DFT results

Crystal; Symmetry; Case; Method; Remark; Result
silicon; -; defect pair of C on a lattice site and the F interstitial (C_Si–F_i), charge +1, C1 but nearly Cs symmetry, local vibrational mode: the highest of 4, mainly a stretch of Si-C; RPBE at r2SCAN's lattice; -; harmonic wavenumber (64-site cell, one k-point) 644 cm-1
monoclinic hafnium oxide; P21/c; Si-for-Hf substitution (SiHf), charge 0, C1 symmetry, local vibrational mode: the highest of 2, mainly a stretch of O-Si; r2SCAN meta-GGA; its lab check passed, but had no case like this; "harmonic wavenumber 941 cm-1; harmonic wavenumber (³⁰Si in place of ²⁸Si at the defect's Si) 936 cm-1; harmonic wavenumber (¹⁸O in place of ¹⁶O at an O 1.64 Å from the defect's Si) 902 cm-1"
4H-SiC(0001) with each surface Si atom singly terminated by hydrogen; -; "band of the rock of CH3 bonded to Si (the highest in wavenumber of 3 such; 3 modes per cell) at the reacting site after the step Si-H* + SiMe3(NMe2) → Si-SiMe3* + HNMe2, A_cell = 1.0 nm²"; r2SCAN+rVV10; the product may have lower forms; "harmonic wavenumber (intensity-weighted mean) 854 cm-1; harmonic wavenumber with D in place of H 706 cm-1"
β-silicon nitride; -; defect pair of a C-for-Si substitution and the N vacancy (CSi–VN), charge +1, Cs symmetry, local vibrational mode: the 2nd highest of 2; PBEsol at r2SCAN's lattice; -; harmonic wavenumber 1226 cm-1
germanium; -; defect pair of Sb on a lattice site and the H interstitial (Sb_Ge–H_i), at the measured lattice, charge 0, C3v symmetry, local vibrational mode: the highest of 2, mainly a stretch of Ge-H; DFT (PBEsol); the cell may be too small; harmonic wavenumber (64-site cell, one k-point) 1586 cm-1
hydroxylated (-111)-oriented monoclinic ZrO2 surface with 4.5 × 10¹⁴ bridging OH/cm²; -; band of the O-H stretch of OH bonded to two Zr (5 modes per cell) at the reacting site before the step O-H* + HfCl4 → O-HfCl3* + HCl, A_cell = 1.3 nm²; rev-vdW-DF2; such values missed their lab check in r2SCAN+rVV10; harmonic wavenumber (intensity-weighted mean) 3639 cm-1
wurtzite ZnO; P63mc; Cu on Zn's site next to interstitial H, charge 0, Cs symmetry, local vibrational mode: the 2nd highest of 4, a bend or wag of H across its bond to O; HSE06 at r2SCAN's lattice; -; harmonic wavenumber 824 cm-1
OH-terminated α-cristobalite SiO2(101) with 4.9 single Si-OH groups per nm²; -; "band of the Si-O stretch of OH bonded to Si (mixed with the motion of the slab's own bonds; the lower in wavenumber of 2 such; one mode per cell) at the reacting site after the step O-H* + SiMe2(NMe2)2 → O-SiMe(NMe2)2* + CH4, A_cell = 1.6 nm²"; r2SCAN+rVV10; "such values missed their lab check in r2SCAN+rVV10; the product may have lower forms"; "harmonic wavenumber 909 cm-1; harmonic wavenumber with D in place of H 911 cm-1"
gaseous PdO(OH)⁻; -; triplet, anion of: hydroxooxopalladium; ωB97X-D3(BJ); -; "harmonic wavenumber (mode 1 of 6 in ascending order) 140 cm-1; harmonic wavenumber (mode 2 of 6 in ascending order) 152 cm-1; harmonic wavenumber (mode 3 of 6 in ascending order) 508 cm-1; harmonic wavenumber (mode 4 of 6 in ascending order) 613 cm-1; harmonic wavenumber (mode 5 of 6 in ascending order) 754 cm-1; harmonic wavenumber (mode 6 of 6 in ascending order) 3883 cm-1"
bixbyite In2O3; Ia-3; interstitial H, charge +1, C1 symmetry, local vibrational mode: the 2nd highest of 4, a bend or wag of H across its bond to O; r2SCAN meta-GGA; -; "harmonic wavenumber 1037 cm-1; harmonic wavenumber (D in place of the defect's H) 750 cm-1"
HfZrO4; Pc; C on O's site, polar orthorhombic phase, Hf and Zr in alternate (001) planes, charge +2, at a 4-fold site of O, C1 symmetry, local vibrational mode: the highest of 2, mainly a stretch of O-C; HSE06 at r2SCAN's lattice; its lab check passed, but had no case like this; harmonic wavenumber 918 cm-1
gallium nitride; -; defect pair of an O-for-N substitution and the Ga vacancy (ON–VGa), charge -2, Cs symmetry, local vibrational mode: the only one, in a phonon gap; PBEsol at r2SCAN's lattice; its lab check passed, but had no case like this; harmonic wavenumber 345 cm-1